BaGaGe (P63/mmc), (10-14) surface | r²SCAN+rVV10 | work function 3.18 eV
(001) triclinic Sn8PdNi7 surface (P-1), spin polarisation off | r²SCAN | work function 4.59 eV
(110) orthorhombic dicobalt phosphide surface | r²SCAN | work function 4.68 eV
Sc5AsS4 (Immm), (105) surface | r²SCAN | work function 2.90 eV
(131) orthorhombic NiTmSi2 surface (Cmcm), spin polarisation off | r²SCAN | work function 4.15 eV
(201) tetragonal Pt2LaSi2 surface (P4/nmm) | r²SCAN | work function 3.37 eV
(001) monoclinic Hg2AcO surface (P21/m) | r²SCAN | work function 3.45 eV
(10-10) hexagonal SnSc2P surface (P63/mmc) | r²SCAN | work function 3.66 eV
Er4CdS2 (Cmcm), (023) surface | r²SCAN | work function 3.12 eV
(011) D0a Cu3Ti surface | r²SCAN | work function 4.74 eV
(110) Cu3Au-type Ir3Ti surface | r²SCAN | work function 4.56 eV
(40-1) monoclinic Ba3O2Cl surface (C2/m) | r²SCAN | work function 2.26 eV
(10-11) rhombohedral Bi4TeSe2 surface (R-3m) | r²SCAN+D4 | work function 4.46 eV
(210) tetragonal Pd4PrSb2 surface (P42/mnm) | r²SCAN | work function 3.81 eV
(021) orthorhombic ScSe5 surface (Cmcm) | DFT-LDA | work function 5.21 eV
(111) cubic In2Rh6Si surface (Fm-3m) | r²SCAN | work function 4.83 eV
(010) orthorhombic Cd5Au4Rb2 surface (Fmmm) | r²SCAN | work function 2.60 eV
(11-22) hexagonal Co6ScGe6 surface (P6/mmm) | r²SCAN | work function 4.43 eV
(010) orthorhombic AlCuTa surface (Amm2) | r²SCAN | work function 4.53 eV
(01-13) trigonal Hf6C surface (P-3m1) | r²SCAN | work function 3.95 eV
Fe3Pb (Pmmn), (001) surface | r²SCAN | work function 4.33 eV
(631) tetragonal RuNb4Ta4 surface (I4/mmm) | r²SCAN+rVV10 | work function 3.92 eV
(201) monoclinic Nb2Zr2C3 surface (C2/m) | r²SCAN+rVV10 | work function 3.57 eV
Ho2Pd6Be (Fm-3m), (311) surface | r²SCAN | work function 3.97 eV